DFT results

compound; space group; case; method; remark; result
Pd₂NpGe₂; I4/mmm, #139; -; DFT-r2SCAN; -; magnetic moment per atom 0.0 Bohr magnetons per atom
MnK₂As₂; Ibam, #72; -; the learned potential PET-OMATPES, at its own relaxed structure and not DFT's; -; "MLIP-optimized volume 30.04 A^3/atom; formation energy (MLIP relaxation, no DFT) -0.598 eV/atom; energy above hull after MLIP-only relaxation 39 meV atom⁻¹"
PbCdOF2; P3m1; -; DFT-r2SCAN; -; volume 16 A^3/atom
LuPbO₂F; Pnma, #62; gap: HSE06, wavelength: 589, thickness: 500; an independent-particle absorption spectrum with spin-orbit coupling (PBE, with HSE06's shift); -; absorption coefficient at 589 nm with SOC 0.00 per μm
AgTlS; P2₁/m, #11; -; r²SCAN+rVV10; -; magnetic moment per atom 0.0 Bohr magnetons per atom
Ac2NiMnO6; Fm-3m; -; r²SCAN+U; -; electron effective mass 0.73 mₑ
KSrBi; P4/nmm; -; r²SCAN+rVV10; -; "crystal density 4.13 g/cm³; energy relative to the most stable decomposition products 55 meV atom⁻¹; E_coh 2.63 eV/atom"
Zr5Bi3; P63/mcm; -; DFT-PBE; -; "crystal density 9.33 g/cm³; energy relative to the most stable decomposition products 39 meV atom⁻¹; E_coh 5.14 eV/atom; Fermi-level density of states 1.38 per eV per atom"
AlLi₂KF₆; R3̄, #148; -; DFT-HSE06; -; calculated minimum direct band gap 9.53 eV
FeY₂NaO₆; P2₁/c, #14; -; DFT-PBE; -; "crystal density 4.99 g/cm³; energy relative to the most stable decomposition products 36 meV atom⁻¹; E_coh 5.74 eV/atom"
SnLiF₃; R3m, #160; -; rev-vdW-DF2; -; calculated band gap E_g 3.8 eV
TaCrRa₂O₆; Fm3̄m, #225; -; DFT-HSE06; -; "calculated minimum direct band gap 4.18 eV; crystal density 9.61 g/cm³"
orthorhombic RuScSi; -; -; DFT-r2SCAN; -; formation energy per atom -0.9 eV/atom
Mn₂TmGe; Cmcm, #63; -; DFT-r2SCAN; 4f moments left out; magnetic moment per atom 0.0 Bohr magnetons per atom
Rh₂RbTe₂; I4/mmm, #139; -; r²SCAN+rVV10; -; "crystal density 7.07 g/cm³; E_coh 4.01 eV/atom; Fermi-level density of states 0.765 per eV per atom"
Sn₂Cs₂S₅; C2, #5; -; r²SCAN+rVV10; with a line 92% as strong at 305 cm⁻¹; wavenumber of the strongest IR band 385 cm-1